DFT results

We ran PBEsol on a neutral As vacancy in Y10Ga3As3 [P-62m, #189] (32-atom cell, from the pure elements) and found that its defect formation enthalpy ΔHf is 4.3 eV.
We ran PET-OMat-S (machine-learned potential) on a Rb-on-Ba substitution in Ruddlesden-Popper Ba2ZrO4 (1 in 10) and found that its ΔE_sub is 3.4 eV.
We ran r2SCAN on Ga4N3P [Pmn21, #31] and found that its a is 6.695 Å, its lattice constant b is 5.790 Å and its c is 5.471 Å.
When Cd4S2SeTe [Amm2, #38] is calculated with r2SCAN, the harmonic mean of the directional hole effective masses is 0.286 m0.